Computed values

* orthorhombic BaGeO3(001) with a cubic PbS(100) overlayer: r2SCAN+rVV10 W_sep 0.481 J/m², minimum interfacial distance 2.46 Å, potential step due to the interface dipole 1.00 eV
* monolayer MoO3 stacked on monolayer GaSe: HSE06 with r2SCAN's spin-orbit shift (remark: unreliable, as it has next to no gap) calculated Eg(GaSe) 2.98 eV, calculated Eg(MoO3) 3.04 eV
* Fm-3m BaS(100) on F-43m YPtSb(110): r2SCAN+rVV10 W_sep 0.894 J/m², minimum interfacial distance 2.79 Å, potential step due to the interface dipole -1.05 eV
* PbFCl-type NdOCl(001) covered by cubic Co2MnSi(110): r2SCAN+rVV10 with HSE06 band edges (remark: this method failed a lab check: a barrier's change between two metals on one substrate; 4f levels left out) electron Schottky barrier 2.14 eV, hole Schottky barrier 3.80 eV
* YCuSn (space group P63/mmc, No. 194): r2SCAN+rVV10 magnetic moment 0.0 μB/atom
* TaWCo6 (space group P-6m2), partner: Zn(0001): a learned potential, on a structure that it relaxed and DFT didn't ML force field W_adh for the interface with Zn(0001) (MLFF-optimised structure, not re-optimised by DFT) 3.34 J/m²
* orthorhombic SrHfO3(001) on a tetragonal AlGaAs2(100) [zincblende (110)] substrate: r2SCAN+rVV10 with HSE06 band edges valence band offset (SrHfO3 relative to AlGaAs2) -3.56 eV, conduction band offset (SrHfO3 relative to AlGaAs2) 0.436 eV
* Zr6Ni20P13 (space group P-6): r2SCAN+rVV10 interfacial adhesion work W_adh with Zn(0001) at the r²SCAN+rVV10 level 2.36 J/m²